{"compound": "a-HfO₂/a-InGa₃Zn₂O₈ interface with a nearby oxygen vacancy", "system": "d = 4.0 Å from interface 2 into a-InGa₃Zn₂O₈, first shell 1 Ga / 3 In", "method": "HSE06", "remark": "one site in one model; the glass itself may hold the carrier; includes a wider rearrangement of the stack; not converged with the cell's size; a lower structure may be missing; this method missed its lab check", "transition level above valence band of amorphous InGa3Zn2O8 (+2/0) [eV]": 2.83, "transition level below conduction band of amorphous InGa3Zn2O8 (+2/0) [eV]": 0.03, "transition level above valence band of amorphous HfO2 (+2/0) [eV]": 2.64, "transition level below conduction band of amorphous HfO2 (+2/0) [eV]": 2.91}
{"compound": "threefold-coordinated Si with two C and one N neighbours and an unpaired dangling bond, near the nitrided SiO₂/4H-SiC(112̄0) interface", "system": "0.6 Å into the 4H-SiC from interface 1, total charge 0, reaction: Si• + NH3 → Si-NH2 + H", "method": "HISS + transition-state theory with a kT/h prefactor", "remark": "one path at one site in one model; the bonds that change differ from those named; not checked against measurements", "log10 of the zero-point-corrected forward rate per second (at 125 °C)": -1.7, "log10 of the zero-point-corrected forward rate per second (at 400 °C)": 4.5, "log10 of the zero-point-corrected reverse rate per second (at 125 °C)": 6.8, "log10 of the zero-point-corrected reverse rate per second (at 400 °C)": 9.5}
{"compound": "Al–Ba pair (neutral atoms, isolated)", "system": "in the lowest electronic state located", "method": "scalar-relativistic r2SCAN", "highest occupied orbital energy (0.25 Å apart) [eV]": -2.95, "highest occupied orbital energy (0.3 Å apart) [eV]": -3.17, "highest occupied orbital energy (0.35 Å apart) [eV]": -2.94, "highest occupied orbital energy (0.4 Å apart) [eV]": -2.94, "highest occupied orbital energy (0.45 Å apart) [eV]": -2.33, "highest occupied orbital energy (0.5 Å apart) [eV]": -3.17}
{"compound": "TiN(111) with a full monolayer of O at the next-layer N lattice sites and 1/3 ML H bonded to O", "system": "reaction O-H* + HfCpCl3 → O-Hf(C5H5)Cl2* + HCl (HfCpCl3 = trichloro(cyclopentadienyl)hafnium), 0.93 nm² supercell", "method": "rev-vdW-DF2//r2SCAN+rVV10", "remark": "r2SCAN+rVV10 missed its lab check on barriers; a lower path may exist; other bonds change too", "activation barrier (from the adsorbed state) [eV]": 0.87, "transition-state energy (relative to the separated reactants) [eV]": 0.06}
{"compound": "Al on the Hf sublattice at the 180° domain boundary on (010) in polar orthorhombic Hf₀.₅Zr₀.₅O₂ (Pca2_1, No. 29)", "system": "Pbca-like wall with tetragonal mode reversed and polar layers in registry, layered cation order along c, q = -1, defect at (0, 0, 0) in the nonpolar parent cell, one defect per 53 Å² of wall, wall motion with O passing through the cation plane", "method": "HSE06 on r2SCAN+rVV10 geometries", "remark": "not checked against measurements", "barrier for the same area of wall without the defect [eV]": 0.849}
{"compound": "reorganized form of the bare monoclinic HfO₂ (001) facet after HF adsorption to a coverage of 11.4 nm⁻²", "system": "1.05 nm² surface cell", "method": "r2SCAN+rVV10", "remark": "a rebuilt layer, which a real surface needn't reach", "mean Bader charge (added H bonded to 1 O) [e]": 0.63, "mean H-O bond length (added H bonded to 1 O) [Å]": 0.970}
{"compound": "ZrN (zirconium nitride)", "space_group": "Fm3̄m", "system": "vacancy-mediated nickel diffusion, occupying the Zr lattice site, associated with a missing Zr atom", "method": "HSE06 on r2SCAN geometries", "remark": "not checked against measurements; a hybrid on so coarse a k-mesh is unreliable in a metal; activation energies built on it missed their lab check", "migration barrier (in all three dimensions) [eV]": 2.67, "top of the highest hop in which the guest moves (above the lowest guest-vacancy pair) [eV]": 2.67}
{"compound": "Cl_O in amorphous In-Ga-Zn-O (In:Ga:Zn = 2:1:1)", "system": "O site originally coordinated by Ga (1.87 Å), two Zn (2.00 and 2.09 Å) and In (2.06 Å)", "method": "r2SCAN", "remark": "a learned potential made the glass; not checked against measurements; one site in one model; may include the glass's own relaxation; in a larger cell the conduction band may take its electrons", "transition level below conduction band (+1/-1) [eV]": -0.83}
{"compound": "fluorinated rutile SnO2(110), with 9.3 F per nm²", "system": "reaction Sn(acac)3* + F* → Sn vacancy + SnF(acac)3(g) at a top Sn atom (originally bonded to 5 O and 1 F), 1.29 nm² cell", "method": "r2SCAN+rVV10", "remark": "not checked against measurements; a state may be metastable; crowded by its periodic images; sensitive to the slab's thickness", "desorption energy of the etch product [eV]": 3.73}
{"compound": "molybdenum (110) surface with adsorbed CH₃", "system": "surface cell area 1.12 nm²", "method": "rev-vdW-DF2", "mean adsorption energy per adsorbate (negative if bound) (0.9 per nm²) [eV]": -2.68, "mean adsorption energy per adsorbate (negative if bound) (3.6 per nm²) [eV]": -2.69, "mean adsorption energy per adsorbate (negative if bound) (5.3 per nm²) [eV]": -2.60, "mean adsorption energy per adsorbate (negative if bound) (7.1 per nm²) [eV]": -2.43, "mean adsorption energy per adsorbate (negative if bound) (8.9 per nm²) [eV]": -2.25, "mean adsorption energy per adsorbate (negative if bound) (9.8 per nm²) [eV]": -2.12}
{"compound": "free-standing Al₂O₃(001) (θ parent phase, C2/m, thickness of 6 cation layers)", "system": "hkl for a 11.8 × 2.9 × 5.6 Å cell, 2×1 in-plane cell, +3 HF per face per 34 Å²", "method": "one-shot HSE06 on r2SCAN+rVV10 orbitals and geometries", "remark": "not checked against measurements; some molecules are loosely bound and turn easily; sensitive to the arrangement of H; the k-mesh can miss a band edge", "electron affinity (from the bulk band edge, mean of both faces) [eV]": 2.79}
{"compound": "sinoite (Si₂N₂O)", "system": "hydrogen–vacancy defect pair (Hᵢ–V_O), charge -2, spin 1/2, about C1 symmetry, nucleus: Si with 3 N at 1.79 to 1.83 Å and 1 Si at 2.29 Å, 2.29 Å from the atom with the most spin", "method": "DD-PBE0 on HSE06 geometries", "net spin on the atom (in its Voronoi cell) [electrons]": 0.227}
{"compound": "Rh(OH)⁺ formation from gas-phase RhCl(OH) (e⁻ + RhCl(OH) → Rh(OH)⁺ + Cl + 2e⁻)", "method": "PBE0-D3(BJ)//ωB97X-D3(BJ)", "remark": "not checked against measurements; a ground state's spin is unsure", "thermochemical threshold energy at 0 K [eV]": 11.86}
{"compound": "Cu", "space_group": "Fm3̄m", "system": "free-standing (111) slab, 0.41 nm thick,, number of atomic layers N = 2", "method": "PBEsol on rescaled r2SCAN geometries", "remark": "not checked against measurements", "excess energy over the bulk crystal (0 K) [eV/atom]": 0.551, "excess energy per nominal surface area (0 K) [J/m²]": 1.61}
{"compound": "the aqueous reaction H2O + [BF2(OH)(OSiH3)]⁻ → [BF2(OH)2]⁻ + SiH3(OH)", "system": "undissociated molecules at 1 mol/L in pure water, no explicit solvent", "method": "ωB97M-V/SMD//B3LYP-D4", "remark": "checked against only a few measurements", "Gibbs energy of reaction at 25 °C [kJ/mol]": 5.6, "electronic energy of reaction [kJ/mol]": 18.6}
{"compound": "low quartz (SiO₂)", "system": "vacancy–zirconium defect pair (V_Si–Zr_Si), charge -1, spin 1/2, about C1 symmetry, nucleus: Zr with 6 O at 1.96 to 2.42 Å, part of the defect, 2.42 Å from the atom with the most spin", "method": "PBEsol on HSE06 geometries", "remark": "the isotropic part is numerically unsure by about 3 MHz; the isotropic part lacks core polarization", "isotropic ⁹¹Zr hyperfine coupling a [MHz]": 3.25}
{"compound": "Au2Be", "space_group": "I4/mmm", "method": "TASK", "remark": "not checked against measurements", "ballistic conductance per area (across the (001) plane) [×10¹⁵ S/m²]": 0.832, "ballistic conductance per area (across the (100) plane) [×10¹⁵ S/m²]": 0.847, "ballistic conductance per area (across the (110) plane) [×10¹⁵ S/m²]": 0.816, "ballistic conductance per area (across the (101) plane) [×10¹⁵ S/m²]": 0.838, "ballistic conductance per area (across the (111) plane) [×10¹⁵ S/m²]": 0.834, "ballistic conductance per area (mean over all planes) [×10¹⁵ S/m²]": 0.843}
{"compound": "Hf₂Si₂O₅N₂ glass", "system": "reaction Si-O + HF → Si-F + H-O of one molecule with one Si-O bond, at one 1.6 Å bond picked for a low transition state, with the attacked Si bonded to 3 O and 1 N, and the leaving O to 1 Si and 1 Hf at an angle of 137° to the bond", "method": "PBE0-D3(BJ) on r2SCAN+rVV10 geometries", "remark": "a learned potential made the glass; the attacked bond doesn't fully break", "computed gap of the cell at Γ (in the product) [eV]": 5.00}
{"compound": "clean amorphous InGaZnO₄", "system": "surface Zn atom (bonded to 3 O, and to O of the adsorbate; 1.6 Å below the adsorbate-free surface's top heavy atom) beside intact adsorbed EtOH, at a coverage of 0.86/nm²", "method": "r2SCAN on r2SCAN+rVV10 geometries", "remark": "one small patch, and a learned potential made the glass", "Bader charge of Zn (ground state) [e]": 1.32, "Bader charge of Zn (with the core hole, counting its charge) [e]": 1.91}
{"compound": "activated complex through which NbF₅ and SiH₂Cl₂ exchange ligands in the gas phase to form NbHF₄ and SiHCl₂F", "system": "via the spin-singlet route", "method": "ωB97X-D3(BJ)", "Si-F distance (forming bond) [Å]": 1.81, "Si-F Mayer bond order (forming bond)": 0.61}
{"compound": "amorphous Si3N4 with 4.3 NH2 and 4.3 NH per nm²", "system": "reaction Mo(MeCp)(CO)2(NO) → Mo(MeCp)(CO)(NO)* + CO (Mo(MeCp)(CO)2(NO) = dicarbonyl(methylcyclopentadienyl)(nitrosyl)molybdenum) at a full inhibitor layer of acetylacetone (enol) (bound by Hacac + NH2* → C5H7O2* + NH3; 3.4 per nm²), less one molecule per cell,, 1.16 nm² cell, gas at 10 Pa", "method": "transition-state theory on rev-vdW-DF2//r2SCAN+rVV10", "remark": "not checked against measurements; an unconfirmed saddle; its edge-sharing tetrahedra may be unusually reactive; one patch of a glass that a learned potential made; the slab has a lower form; with estimated vibrations", "log10 of the net rate per site in s⁻¹, ignoring competing reactions (150 °C)": -23.9, "log10 of the net rate per site in s⁻¹, ignoring competing reactions (250 °C)": -19.7, "log10 of the net rate per site in s⁻¹, ignoring competing reactions (350 °C)": -16.8}
{"compound": "O/MoSi₂(110) (atomic adlayer, tetragonal substrate, Mo/Si termination)", "system": "surface cell area 1.25 nm²", "method": "optB88-vdW//rev-vdW-DF2", "remark": "not checked against measurements", "mean formation energy per adsorbate (0.8 per nm², against O2(g)) [eV]": -3.49, "mean formation energy per adsorbate (2.4 per nm², against O2(g)) [eV]": -3.42, "mean formation energy per adsorbate (5.6 per nm², against O2(g)) [eV]": -3.39, "mean formation energy per adsorbate (11.2 per nm², against O2(g)) [eV]": -3.29, "mean formation energy per adsorbate (13.6 per nm², against O2(g)) [eV]": -3.25, "mean formation energy per adsorbate (16.8 per nm², against O2(g)) [eV]": -3.21}
{"compound": "intermediate complex in the ligand exchange MoO₂F₂ + BH₃ → MoH(O)₂F + BH₂F in the gas phase", "system": "singlet state, old and new bonds both present", "method": "ωB97X-D3(BJ)", "entropy at 298 K and 1 bar relative to the separated reactants [J/(mol K)]": -141.4, "Mo-B distance (additional bond between the two reactants) [Å]": 2.54, "Mo-B Mayer bond order (additional bond between the two reactants)": 0.22, "total Hirshfeld charge on the first reactant's atoms [e]": 0.09}
{"compound": "gaseous SiF3(OMe)⁻", "system": "doublet, anion of: trifluoro(methoxy)silane", "method": "ωB97X-D3(BJ)", "remark": "the ion is at best metastable", "largest F-Si-O angle [degrees]": 165}
{"compound": "diamond-cubic Ge", "system": "interstitial antimony diffusion, path: the lowest for long-range travel, charge +1", "method": "r2SCAN", "migration barrier [eV]": 0.80}
{"compound": "amorphous In-Ga-Zn oxide (In:Ga:Zn = 1:2:1)", "system": "O atom (bonded to 1 In and 2 Ga; 1.57 Å from the defect) at interstitial H (charge +1; as a hydroxyl; nearest metals Ga at 2.5 Å, Ga at 2.5 Å, In at 2.6 Å, Ga at 2.9 Å and Ga at 3.3 Å)", "method": "LAK on r2SCAN geometries", "remark": "such values missed their lab check; a learned potential made the glass; the sign means little, as η is near 1", "quadrupole coupling C_Q of ¹⁷O [MHz]": 2.88}
{"compound": "OH-functionalized 4H-SiC(0001) with one group on each top-layer Si atom", "system": "reaction O-H* + MoO2Cl2 → O-MoO2Cl* + HCl, 0.98 nm² supercell", "method": "r2SCAN+rVV10", "remark": "on the hexagonally stacked one of this polytype's two terraces", "H-Cl distance at the transition state (a bond that the reaction forms) [Å]": 1.65, "Mo-O distance at the transition state (a bond that the reaction forms) [Å]": 1.94, "O-H distance at the transition state (a bond that the reaction breaks) [Å]": 1.10, "Mo-Cl distance at the transition state (a bond that the reaction breaks) [Å]": 2.59, "lower bound on the transition state's imaginary frequency [cm-1]": 39, "zero-point correction to the transition-state energy (relative to the separated reactants) [eV]": -0.07}
{"compound": "a shorted capacitor of wurtzite AlN (0001) between Hf(0001) electrodes", "system": "8 cation planes thick, hcp Hf strained to fit the film, single domain", "method": "LDA on r2SCAN+rVV10 geometries", "remark": "not checked against measurements; an interface reacted", "out-of-plane electric field in the film (negative if it opposes the polarization) [MV/cm]": 2.2}
{"compound": "wurtzite GaN", "space_group": "P6₃mc", "system": "nitrogen–gallium divacancy (V_N–V_Ga), total magnetic moment 1 μB for q = -1 and 0 μB for q = -2", "method": "HISS", "remark": "such values missed their lab check", "relaxation energy (charge -1, from the geometry of charge -2) [eV]": 0.70, "Huang Rhys factor (charge -1, from the geometry of charge -2)": 16, "effective phonon energy (charge -1, along the -1/-2 configuration coordinate) [meV]": 39, "relaxation energy (charge -2, from the geometry of charge -1) [eV]": 0.74, "Huang Rhys factor (charge -2, from the geometry of charge -1)": 16, "effective phonon energy (charge -2, along the -1/-2 configuration coordinate) [meV]": 42}
{"compound": "ZnTe (zinc telluride)", "space_group": "F4̄3m", "system": "carbon-for-tellurium substitution, at the chemical-potential limit giving the lowest formation energy, Δμ(C) = 0 eV, Δμ(Te) = -1.07 eV (elemental references)", "method": "r2SCAN+rVV10 with HSE06 band edges", "remark": "not checked against measurements", "formation energy with Fermi level at valence band top (charge 0) [eV]": 4.66, "formation energy with Fermi level at valence band top (charge -1) [eV]": 4.84, "formation energy with Fermi level at valence band top (charge -2) [eV]": 5.24, "formation energy with Fermi level in mid gap [eV]": 2.91}
{"compound": "WSi₂ (tungsten silicide)", "space_group": "I4/mmm", "system": "free-standing (110) slab, 1.36 nm thick,, at 300 K, for charge transport in the [11̄0] direction in a slab of 6 atomic planes", "method": "PBEsol on rescaled r2SCAN geometries", "remark": "not checked against measurements", "ballistic conductance per width (Fermi level shifted by -0.2 eV) [G₀/nm]": 7.47, "ballistic conductance per width (Fermi level shifted by -0.1 eV) [G₀/nm]": 7.87, "ballistic conductance per width (Fermi level shifted by +0.1 eV) [G₀/nm]": 8.26, "ballistic conductance per width (Fermi level shifted by +0.2 eV) [G₀/nm]": 8.38}
{"compound": "GaAs (gallium arsenide)", "space_group": "F4̄3m", "system": "C substituting for As at the Ga core of a 30° Shockley partial, Burgers vector 1/6⟨112⟩, line along ⟨110⟩, glide plane (111), core structure: glide set, with its core atoms paired along the line, one defect per 16.0 Å of line", "method": "HSE06 on r2SCAN geometries", "remark": "not checked against measurements", "most stable charge state (at the core, Fermi level at mid-gap) [e]": 1, "most stable charge state (in the bulk, Fermi level at mid-gap) [e]": -1}